Computed values

When Sc<sub>12</sub>Cu<sub>5</sub>Sn in Immm is calculated with r2SCAN meta-GGA, the average Bader charge of Sc is 1.11 e, the average Bader charge of Cu is -2.17 e and the average Bader charge of Sn is -2.54 e.